Computed values

Crystal & Case & Theory & Remark & Result \\
\hline
M-phase (P21/c) HfO$_{2}$ ($\bar{1}$01) film with 8 layers of metal ions and vacuum on both sides & 35 Å² surface cell, 1 H$_{2}$O added to each of the top and bottom faces & one-shot HSE06 on r²SCAN+rVV10 orbitals and geometries & this method missed its lab check; sensitive to the arrangement of H; the k-mesh can miss a band edge & IP (bulk VBM, average of both sides) 7.72 eV \\
T-phase (P42/nmc) ZrO$_{2}$ (100) film with 12 layers of metal ions and vacuum on both sides & pristine surface, indexed using lattice parameters 3.6, 3.6 and 5.2 Å & r²SCAN+rVV10 & not checked against measurements; the k-mesh can miss a band edge & mean ionization potential (IP) of the top and bottom surfaces 5.92 eV; electron affinity χ (two-surface average) 1.94 eV; theoretical electronic band gap (counting any surface states) 4.0 eV \\
unsupported (001) thin film of β-phase (C2/m) Ga$_{2}$O$_{3}$ with a thickness of 6 cation layers & 2×1 slab supercell, top and bottom each binding 1 NH$_{3}$ per 37 Å² cell, (hkl) in the 12.2 × 3.0 × 5.8 Å setting & one-shot HSE06 on r²SCAN+rVV10 orbitals and geometries & not checked against measurements; sensitive to the arrangement of H; the k-mesh can miss a band edge & mean ionization potential (IP) of the top and bottom surfaces 7.12 eV; electron affinity χ (two-surface average) 3.22 eV; theoretical electronic band gap (counting any surface states) 3.9 eV \\
free-standing rutile (P42/mnm) TiO$_{2}$(101) slab with 2 cation layers & clean surface & one-shot HSE06 on r²SCAN+rVV10 orbitals and geometries & this method missed its lab check; the k-mesh can miss a band edge & IP (bulk VBM, average of both sides) 7.23 eV \\
(100) slab in vacuum with 5 cation layers cleaved from bulk rock-salt GaN (space group Fm-3m) & clean surface & one-shot HSE06 on r²SCAN+rVV10 orbitals and geometries & this method missed its lab check; the k-mesh can miss a band edge & IP (bulk VBM, average of both sides) 5.34 eV \\
polar o-phase (Pca21) Hf$_{0.5}$Zr$_{0.5}$O$_{2}$ (111) film with 5 layers of metal ions and vacuum on both sides & P ∥ c, alt. Hf/Zr planes, O swapped for NH on both sides, 2 per side per 45 Å² & one-shot HSE06 on r²SCAN+rVV10 orbitals and geometries & this method missed its lab check; sensitive to the arrangement of H; the k-mesh can miss a band edge & bulk-referenced IP on the positive side of the polarization 6.18 eV; ionisation energy I from bulk E$_{v}$ at the surface with negative bound charge 7.67 eV \\
a free-standing (001) film of 6 cation layers cut from θ (C2/m) Al2O3 & indexed on a 11.8 × 2.9 × 5.6 Å cell, 2×1 cell, with 3 HF taken up on each face per 34 Å² cell & one-shot HSE06 on r²SCAN+rVV10 orbitals and geometries & not checked against measurements; some molecules are loosely bound and turn easily; sensitive to the arrangement of H; the k-mesh can miss a band edge & mean ionization potential (IP) of the top and bottom surfaces 9.43 eV; electron affinity χ (two-surface average) 2.59 eV; theoretical electronic band gap (counting any surface states) 6.8 eV \\
free-standing fluorite-type CeO$_{2}$ (Fm-3m) nanosheet with (110) faces and 4 cation layers & clean surface & HSE06 on r²SCAN+rVV10 geometries & this method missed its lab check; the k-mesh can miss a band edge & IP (bulk VBM, average of both sides) 6.15 eV \\